Simulation summary

DFT (r2SCAN) predicts that rock-salt CaTe (Fm-3m) (non-spin-polarized) has a calculated smallest direct gap of 3.06 eV.
DFT (PBE) gives SrLa2Au3Te3 (P-62m) a net magnetization of 0.0 μB/atom.